Simulation summary

compound & space group & system & method & remark & result \\
\hline
V2CrFe & Fm-3m & on the lattice of V2MoFe & DFT (r2SCAN) & doubtful & Debye temperature derived from elastic moduli 517.3 K \\
Se2I & C2/m & - & evGW0@r2SCAN & - & computed minimum vertical band gap 1.545 eV \\
K2TeO4 & I4/mmm & - & SevenNet-0 (machine-learned potential) & - & formation energy -1.43 eV/atom \\
LiBa2AgP2 & P-6m2 & - & DFT (PBEsol) & - & lowest Γ-point phonon frequency excluding acoustic modes (imaginary reported as negative) 67.82 1/cm \\
MgCu2TiTe4 & I-42m & - & WC & - & hole effective mass (harmonic mean over directions) 0.649 m_0; elastic stiffness constant C11 66.63 GPa; elastic stiffness constant C12 52.90 GPa; elastic stiffness constant C13 48.52 GPa; elastic stiffness constant C33 64.62 GPa \\
InGa2Al3N6 & P3m1 & - & PET-OMat-S (machine-learned potential) & - & B_0 169 GPa \\
ZrCuSi & P6_3/mmc & - & DFT (PBEsol) & - & mean atomic volume 15.4 A^3/atom \\
delafossite YCuO2 & R-3m & +1% biaxial strain in the (0001) plane & DFT (PBEsol) & - & conduction-band effective mass 0.65 m_0 \\
GdOH & R-3m & -1.5% biaxial strain in the (0001) plane & hybrid DFT (HSE06) & - & hole effective mass (harmonic mean over directions) 0.846 m_0; maximum local spin moment 6.844 Bohr magnetons \\
SbNS2F6 & C2/m & at 1 GPa & DFT (LDA) & - & computed minimum vertical band gap 2.282 eV \\
Cd8S6TeSe & Pm & - & mBJ & - & conduction-band effective mass 0.22 m_0 \\
CsSrSb & P6_3/mmc & - & PBEsol+D3 & - & formation energy -0.78 eV/atom \\
Zr3InN2 & P63/mmc & at 8 GPa & DFT (r2SCAN) & - & DOS near E_F (about ±0.4 eV) 0.449 states/eV per atom \\
KSbF6 & R-3 & - & BLYP+U & - & mean atomic volume 17.3 A^3/atom \\
Ag7Cu & Cmmm & - & DFT (r2SCAN) & - & mean atomic volume 16.6 A^3/atom \\
SrTaNO2 & Pmc21 & - & TASK & - & median energy of optical excitations 7.566 eV \\
Li4CoSn2S7 & C2 & - & hybrid DFT (HSE06) & - & mean atomic volume 21.6 A^3/atom \\
CrHfCN & I-4m2 & - & hybrid DFT (HSE06) & - & DOS near E_F (about ±0.4 eV) 0.117 states/eV per atom; spin polarization near the Fermi level 21.65 %; maximum local spin moment 2.629 Bohr magnetons \\
Ga5Al2Sb7 & I-4m2 & - & DFT (PBEsol) & - & mean atomic volume 28.8 A^3/atom \\
Li2ThBi2 & P-3m1 & at 2 GPa & DFT (r2SCAN) & - & conduction-band effective mass 0.41 m_0 \\
Ba5Bi2O2 & P4/mmm & - & MS-B86bl & - & hole effective mass (harmonic mean over directions) 0.195 m_0 \\
Ag2Cu5 & R-3m & - & EAM (force field) & - & B_0 144 GPa \\
BaSiS3 & C2/m & - & DFT (PBEsol) & - & static k value 13.9 \\
Hf2SnS4Se2 & P3m1 & +1.5% biaxial strain in the (0001) plane & DFT (LDA) & - & computed minimum vertical band gap 1.176 eV \\